Crystal  Case  Method  Remark  Result
gas-phase dissociative electron attachment e⁻ + InCl3(NCMe) → InCl2(NCMe)⁻ (as loosely held pieces) + Cl  NCMe: acetonitrile  PBE0-D3(BJ)//ωB97X-D3(BJ)  not checked against measurements  thermochemical threshold at 0 K 0.74 eV
sinoite (disilicon dinitride oxide)  nearest-neighbor H_i–B_Si pair, charge 0, C1 symmetry, local vibrational mode: the 2nd highest of 2, in a phonon gap  r²SCAN  its lab check passed, but had no case like this  harmonic frequency ω 857 1/cm; harmonic vibrational frequency with ¹⁸O substituted for ¹⁶O at an O site 0.96 Å from the defect H atom 837 1/cm
InGaZnO4 (amorphous)  reaction Ga-O + H2 → Ga-H + H-O of one molecule with one Ga-O bond, attack on Ga with 5 O ligands, at one bond of length 1.89 Å selected for a low TS, leaving O attached to 2 Ga and 1 Zn at 96° and 149° relative to the bond  PBE0-D3(BJ) on r2SCAN+rVV10 geometries  a learned potential made the glass; reducing the cations instead may be far more favourable; the attacked bond doesn't fully break  calculated gamma-point energy gap of the simulation cell at the TS geometry 3.46 eV; calculated Eg(Γ) of the product cell 3.36 eV
SiF3-H + HO2⁻ reaction (Si–H oxidation in water)  3 extra explicit H2O, [etchant] = 1 M, multistep oxidation pathway  PBE0-D3(BJ)/SMD//B3LYP-D4  this method missed its lab check; no saddle was found, so a constrained structure stands in for it; in ωB97M-V/SMD it lies below a neighboring minimum, so is no barrier from that side  ΔG‡(TS1) vs. separated reactants (Si–O formation, 25 °C) 17.9 kJ mol⁻¹
vacancy of Li at the 180° domain wall on (11-20) in R3c LiTaO3  Y-wall geometry, charge state -1, defect at (0.25, 0.25, 0.25) in the paraelectric parent's rhombohedral setting, one defect per 81 Å² of wall area  r2SCAN on r2SCAN+rVV10 geometries  not checked against measurements; uncorrected for its images' field, which can attract the wall  defect binding energy at the domain wall, where positive values favour binding 0.063 eV; energy difference between the two domains (absolute value) 0.001 eV
Y-doped wurtzite Al0.75Sc0.25N with Y on 8.33% of cation sites  (0001) film, -2% epitaxial strain, one Al32Sc12Y4N48 SQS supercell, single-domain state  r2SCAN+rVV10  not checked against measurements  e33 1.86 C m⁻²; e31 -0.78 C m⁻²; e15 -0.47 C m⁻²; effective thin-film piezoelectric coefficient e31,f -1.72 C m⁻²
amorphous gallium zinc oxide with an atomic Ga:Zn ratio of 1:1  O atom (neighbours Ga at 1.86 Å (which has 4 O), Ga at 1.91 Å (3 O), Ga at 1.92 Å (4 O); 3.04 Å from the defect) at an O vacancy (charge +1; the missing O was bonded to 1 Ga and 3 Zn; nearest metals Ga at 1.8 Å, Zn at 2.1 Å, Zn at 2.7 Å, Ga at 2.8 Å and Zn at 3.1 Å)  HSE06 on r2SCAN geometries  not checked against measurements; a learned potential made the glass; this form is never the stable one in HSE06  A_iso(¹⁷O) -70.9 MHz; ¹⁷O hyperfine tensor eigenvalue closest to zero -62.7 MHz; oxygen-17 principal hyperfine parameter A of intermediate magnitude -63.1 MHz; largest-magnitude principal value of the ¹⁷O hyperfine tensor -86.9 MHz
N-incorporated SiO2 on Si(001)  Si atom (bonded to 4 O at 1.60 to 1.63 Å; bonded to the added O; 2.2 Å into the amorphous SiO2 from the interface) at an N dangling bond (backed by two Si) with O in place of the N (charge 0; 1.9 Å into the amorphous SiO2 from the interface) in a stack  PBEsol ΔSCF on HSE06 geometries  atoms' shifts narrowly missed their lab check; one small model of the interface; the frozen core made Si's shifts 12% too large in test molecules  XPS binding-energy shift of Si 2p from the same atom's defect-free value 0.42 eV; contribution of initial-state effects to the silicon 2p XPS shift compared with the same atom without the defect 0.32 eV; final-state contribution to the Si 2p core-level shift relative to the same atom without the defect 0.10 eV
breakdown of CH3C(O)2CHC(CH3)O already adsorbed on iridium (211) into CH3C(CH)O* and CH3C(O)O*  -  optB88-vdW//rev-vdW-DF2  the same calculation in rev-vdW-DF2 missed its lab check  ETS − EIS, with the adsorbed reactant as initial state 0.22 eV
MoO2Cl adsorbed on Mo(111)  -  rev-vdW-DF2  -  d_min(Mo_ads-Mo_surf) 2.49 Å; shortest Cl–Mo bond length between adsorbate and surface 2.39 Å; shortest O–Mo bond length between adsorbate and surface 2.02 Å; internal Mo-Cl bond length of the adsorbate 2.59 Å; internal Mo-O bond length of the adsorbate 2.00 Å
Al2O3 (amorphous)  reaction Al-O + H2 → Al-H + H-O of one molecule with one Al-O bond, breaking one 1.83 Å bond picked so that both TS and product lie low in energy, where the target Al has 5 bonds to O and the outgoing O has 3 to Al, the breaking one meeting the others at 118° and 148°  r2SCAN on r2SCAN+rVV10 geometries  barely checked against measurements; a learned potential made the glass; other bonds change too; probably about 0.2 eV too low, to judge by coupled cluster on molecules; the search is unsure in glasses with a metal  transition-state energy above the molecule's lowest state beside the bond 0.29 eV
Mn_Al substitution at the Σ5 (310)[001] STGB in Cu3Au-type Al3Sc  0.95 at/nm² of solute  r2SCAN + Landauer transport  this method missed its lab check on pure metals' clean boundaries; what a magnetic solute adds depends strongly on the functional; may not be converged  increase in resistance-area product over the clean boundary 0.090 fΩ m²; areal resistance 1.88 fΩ m²; mean reflection coefficient for electrons 52.2 %; specific Landauer conductance (per unit area) 0.2768 ×10¹⁵ S/m²